TiRhGa5 (P4/mmm); DFT (r2SCAN); abs. cross section per particle volume (small sphere in water, 400–700 nm) 12 μm²/μm³; abs. cross section per particle volume (small sphere in water, 700–1350 nm) 6.3 μm²/μm³
Nb2RhSi2 (C2/m); DFT (r2SCAN); abs. cross section per particle volume (small sphere in water, 400–700 nm) 12 μm²/μm³; abs. cross section per particle volume (small sphere in water, 700–1350 nm) 4.1 μm²/μm³
SrY2Pd3 (P4/mmm); DFT (r2SCAN); abs. cross section per particle volume (small sphere in water, 400–700 nm) 32 μm²/μm³; abs. cross section per particle volume (small sphere in water, 700–1350 nm) 7.6 μm²/μm³
ScNiRuAl (Pmmm); DFT (r2SCAN); abs. cross section per particle volume (small sphere in water, 400–700 nm) 17 μm²/μm³; abs. cross section per particle volume (small sphere in water, 700–1350 nm) 4.3 μm²/μm³
Ca2GaAl3 (R-3m); DFT (r2SCAN); abs. cross section per particle volume (small sphere in water, 400–700 nm) 18 μm²/μm³; abs. cross section per particle volume (small sphere in water, 700–1350 nm) 4.8 μm²/μm³
YPt3Al2 (P63/mmc); DFT (r2SCAN); abs. cross section per particle volume (small sphere in water, 400–700 nm) 22 μm²/μm³; abs. cross section per particle volume (small sphere in water, 700–1350 nm) 6.1 μm²/μm³
Ag3AlTe4 (I-42m); r2SCAN+rVV10; abs. cross section per particle volume (small sphere in water, 400–700 nm) 7.5 μm²/μm³; abs. cross section per particle volume (small sphere in water, 700–1350 nm) 29 μm²/μm³
ScNi2Al5 (Immm); DFT (r2SCAN); abs. cross section per particle volume (small sphere in water, 400–700 nm) 13 μm²/μm³; abs. cross section per particle volume (small sphere in water, 700–1350 nm) 4.5 μm²/μm³
Sc8C3ON3 (R-3m); DFT (r2SCAN); abs. cross section per particle volume (small sphere in water, 400–700 nm) 18 μm²/μm³; abs. cross section per particle volume (small sphere in water, 700–1350 nm) 9.9 μm²/μm³
Ca2ZnGe2 (C2/m); DFT (r2SCAN); abs. cross section per particle volume (small sphere in water, 400–700 nm) 9.0 μm²/μm³; abs. cross section per particle volume (small sphere in water, 700–1350 nm) 3.4 μm²/μm³
Sc4ZrP5 (Immm); DFT (r2SCAN); abs. cross section per particle volume (small sphere in water, 400–700 nm) 12 μm²/μm³; abs. cross section per particle volume (small sphere in water, 700–1350 nm) 7.5 μm²/μm³
rhombohedral Gd2Fe17 (R-3m); DFT (r2SCAN); abs. cross section per particle volume (small sphere in water, 400–700 nm) 14 μm²/μm³; abs. cross section per particle volume (small sphere in water, 700–1350 nm) 5.4 μm²/μm³
Y5HfAs6 (C2/m); DFT (r2SCAN); abs. cross section per particle volume (small sphere in water, 400–700 nm) 11 μm²/μm³; abs. cross section per particle volume (small sphere in water, 700–1350 nm) 4.4 μm²/μm³
Ba2Pd2Bi3 (Cmcm); r2SCAN+rVV10; abs. cross section per particle volume (small sphere in water, 400–700 nm) 18 μm²/μm³; abs. cross section per particle volume (small sphere in water, 700–1350 nm) 7.0 μm²/μm³
Y2Zr3Ir2 (C2/m); DFT (r2SCAN); abs. cross section per particle volume (small sphere in water, 400–700 nm) 16 μm²/μm³; abs. cross section per particle volume (small sphere in water, 700–1350 nm) 5.4 μm²/μm³
TiPd14Sn (P4/mmm); DFT (r2SCAN); abs. cross section per particle volume (small sphere in water, 400–700 nm) 14 μm²/μm³; abs. cross section per particle volume (small sphere in water, 700–1350 nm) 3.3 μm²/μm³
Sc8AsP3Te4 (R-3m); DFT (r2SCAN); abs. cross section per particle volume (small sphere in water, 400–700 nm) 12 μm²/μm³; abs. cross section per particle volume (small sphere in water, 700–1350 nm) 9.4 μm²/μm³
TaFe9Al2 (P4/mmm); DFT (r2SCAN); abs. cross section per particle volume (small sphere in water, 400–700 nm) 13 μm²/μm³; abs. cross section per particle volume (small sphere in water, 700–1350 nm) 3.4 μm²/μm³
Y8Si3Te4S (R-3m); r2SCAN+rVV10; abs. cross section per particle volume (small sphere in water, 400–700 nm) 15 μm²/μm³; abs. cross section per particle volume (small sphere in water, 700–1350 nm) 6.2 μm²/μm³
CsNa2Ge17 (Fd-3m); DFT (r2SCAN); abs. cross section per particle volume (small sphere in water, 400–700 nm) 7.1 μm²/μm³; abs. cross section per particle volume (small sphere in water, 700–1350 nm) 12 μm²/μm³
CaCuSn4 (Cmcm); DFT (r2SCAN); abs. cross section per particle volume (small sphere in water, 400–700 nm) 12 μm²/μm³; abs. cross section per particle volume (small sphere in water, 700–1350 nm) 3.0 μm²/μm³
CaCuP (P63/mmc); DFT (r2SCAN); abs. cross section per particle volume (small sphere in water, 400–700 nm) 8.8 μm²/μm³; abs. cross section per particle volume (small sphere in water, 700–1350 nm) 0.05 μm²/μm³
La2Au3Al4Sb (P-4m2); DFT (r2SCAN); abs. cross section per particle volume (small sphere in water, 400–700 nm) 15 μm²/μm³; abs. cross section per particle volume (small sphere in water, 700–1350 nm) 6.2 μm²/μm³
CeAuIn (P-62m); DFT (r2SCAN); abs. cross section per particle volume (small sphere in water, 400–700 nm) 16 μm²/μm³; abs. cross section per particle volume (small sphere in water, 700–1350 nm) 4.3 μm²/μm³
FeNi2CuN (P4/mmm); DFT (r2SCAN); abs. cross section per particle volume (small sphere in water, 400–700 nm) 19 μm²/μm³; abs. cross section per particle volume (small sphere in water, 700–1350 nm) 5.5 μm²/μm³
ScCu3 (Pmmn); DFT (r2SCAN); abs. cross section per particle volume (small sphere in water, 400–700 nm) 20 μm²/μm³; abs. cross section per particle volume (small sphere in water, 700–1350 nm) 5.8 μm²/μm³
La6As3P2Se (C2/m); r2SCAN+rVV10; abs. cross section per particle volume (small sphere in water, 400–700 nm) 9.9 μm²/μm³; abs. cross section per particle volume (small sphere in water, 700–1350 nm) 2.7 μm²/μm³
CuHgCr4S8 (F-43m); DFT (r2SCAN); abs. cross section per particle volume (small sphere in water, 400–700 nm) 8.7 μm²/μm³; abs. cross section per particle volume (small sphere in water, 700–1350 nm) 2.7 μm²/μm³
Ti2GaC (R-3m); DFT (r2SCAN); abs. cross section per particle volume (small sphere in water, 400–700 nm) 12 μm²/μm³; abs. cross section per particle volume (small sphere in water, 700–1350 nm) 4.9 μm²/μm³
K2TlAs (Pbcm); r2SCAN+rVV10; abs. cross section per particle volume (small sphere in water, 400–700 nm) 10 μm²/μm³; abs. cross section per particle volume (small sphere in water, 700–1350 nm) 3.4 μm²/μm³
Sc4CuZnAl2 (R-3m); DFT (r2SCAN); abs. cross section per particle volume (small sphere in water, 400–700 nm) 17 μm²/μm³; abs. cross section per particle volume (small sphere in water, 700–1350 nm) 4.6 μm²/μm³
TlGaSnSe3 (Cmcm); r2SCAN+rVV10; abs. cross section per particle volume (small sphere in water, 400–700 nm) 7.3 μm²/μm³; abs. cross section per particle volume (small sphere in water, 700–1350 nm) 2.3 μm²/μm³